First-principles data

compound & case & theory & remark & result \\
\hline
non-crystalline In–Ga–Zn oxide with [In]:[Ga]:[Zn] = 3:1:2 & In atom (bonded to 6 O at 2.13 to 2.28 Å), defect-free, melt-quenched sample 7 & r²SCAN & such values missed their lab check, which had only other elements; a learned potential made the glass & indium-115 quadrupolar coupling C_Q 75 MHz; asymmetry parameter η of the electric field gradient tensor 0.81 \\
InGaZnO4 quenched into the amorphous state at 270 K ps⁻¹ & In atom (with a share of the trapped electrons; neighbours O at 2.19, 2.21, 2.22, 2.34 and 2.52 Å; nearest metal In at 2.66 Å; 4.64 Å from the defect) at an O vacancy holding one H (charge -1; as H on metal; the missing O was bonded to 1 In, 1 Ga and 1 Zn; nearest metals Zn at 1.5 Å, Ga at 2.0 Å, In at 2.8 Å, In at 3.2 Å and Ga at 3.3 Å) & HSE06 on r2SCAN geometries & such values missed their lab check, which had only other elements; a learned potential made the glass; it may ionize in a larger cell; metals trap two of the electrons, and in HSE06 such forms are almost never as stable as charge +1 & indium-115 quadrupolar coupling C_Q -346 MHz; asymmetry parameter η of the electric field gradient tensor 0.77 \\
non-crystalline In–Ga–Zn oxide with [In]:[Ga]:[Zn] = 1:1:2 & In atom (bonded to 6 O; 2.85 Å from the defect) at interstitial H (charge -1; as a hydroxyl; nearest metals Zn at 2.6 Å, Zn at 2.6 Å, Ga at 2.6 Å, Ga at 2.6 Å and In at 2.9 Å) & HSE06 on r2SCAN geometries & such values missed their lab check, which had only other elements; a learned potential made the glass; metals trap two of the electrons, and in HSE06 such forms are almost never as stable as charge +1; includes a lasting rearrangement of the glass; the sign means little, as η is near 1 & indium-115 quadrupolar coupling C_Q -171 MHz \\
amorphous In-Zn-O with In:Zn = 2:1 & In atom (bonded to 6 O at 2.11 to 2.40 Å), defect-free, melt-quenched sample 2 & r²SCAN & such values missed their lab check, which had only other elements; a learned potential made the glass & indium-115 quadrupolar coupling C_Q -184 MHz; asymmetry parameter η of the electric field gradient tensor 0.43 \\
amorphous In-Ga-Zn oxide (In:Ga:Zn = 3:1:1) & In atom (bonded to 6 O at 2.03 to 2.29 Å), defect-free, quenched sample 2 & LAK on r2SCAN geometries & such values missed their lab check, which had only other elements; a learned potential made the glass & indium-115 quadrupolar coupling C_Q 192 MHz \\
non-crystalline In–Ga–Zn oxide with [In]:[Ga]:[Zn] = 1:2:1 & In atom (bonded to 6 O; 2.46 Å from the defect) at interstitial H (charge -1; as a hydroxyl; nearest metals Ga at 2.3 Å, In at 2.5 Å, Ga at 2.6 Å, In at 2.8 Å and Ga at 2.9 Å) & HSE06 on r2SCAN geometries & such values missed their lab check, which had only other elements; a learned potential made the glass; it may ionize in a larger cell; metals trap two of the electrons, and in HSE06 such forms are almost never as stable as charge +1; includes a lasting rearrangement of the glass & indium-115 quadrupolar coupling C_Q 226 MHz \\
non-crystalline In–Ga–Zn oxide with [In]:[Ga]:[Zn] = 5:1:3 & In atom (bonded to 6 O at 2.10 to 2.48 Å), defect-free, melt-quenched sample 4 & r2SCAN with semicore states & such values missed their lab check, which had only other elements; a learned potential made the glass & indium-115 quadrupolar coupling C_Q 158 MHz \\
amorphous In-Zn-O with In:Zn = 1:1 & In atom (bonded to 6 O; 3.96 Å from the defect) at an O vacancy (charge 0; the missing O was bonded to 2 In and 1 Zn; nearest metals In at 1.7 Å, Zn at 2.0 Å, In at 2.2 Å, In at 3.1 Å and Zn at 3.8 Å) & HSE06 on r2SCAN geometries & such values missed their lab check, which had only other elements; a learned potential made the glass & indium-115 quadrupolar coupling C_Q 42 MHz \\
amorphous In-Ga-O with In:Ga = 3:1 & In atom (bonded to 5 O; 3.57 Å from the defect) at an O vacancy holding one H (charge +1; as H on metal; the missing O was bonded to 3 In; nearest metals In at 2.0 Å, In at 2.1 Å, In at 2.2 Å, In at 3.7 Å and In at 3.7 Å) & r²SCAN & such values missed their lab check, which had only other elements; a learned potential made the glass & indium-115 quadrupolar coupling C_Q -267 MHz; asymmetry parameter η of the electric field gradient tensor 0.15 \\
amorphous In2O3 (a-In2O3) & In atom (bonded to 5 O; 2.64 Å from the defect) at an O vacancy holding two H (charge +2; as one H on metal and a hydroxyl; the missing O was bonded to 4 In; nearest metals In at 2.0 Å, In at 2.1 Å, In at 2.7 Å, In at 2.8 Å and In at 3.8 Å) & LAK on r2SCAN geometries & such values missed their lab check, which had only other elements; a learned potential made the glass & indium-115 quadrupolar coupling C_Q 176 MHz \\
amorphous In-Ga-Zn oxide (In:Ga:Zn = 2:2:1) & In atom (bonded to 6 O at 2.10 to 2.27 Å), defect-free, quenched sample 8 & r2SCAN with semicore states & such values missed their lab check, which had only other elements; a learned potential made the glass & indium-115 quadrupolar coupling C_Q 201 MHz \\
amorphous In-Ga-Zn oxide (In:Ga:Zn = 1:3:6) & In atom (bonded to 5 O; 3.66 Å from the defect) at an O vacancy (charge 0; the missing O was bonded to 1 Ga and 2 Zn; nearest metals Zn at 1.6 Å, Ga at 1.6 Å, Zn at 2.2 Å, Zn at 2.6 Å and Ga at 3.3 Å) & r²SCAN & such values missed their lab check, which had only other elements; a learned potential made the glass; the sign means little, as η is near 1 & indium-115 quadrupolar coupling C_Q 154 MHz; asymmetry parameter η of the electric field gradient tensor 0.99 \\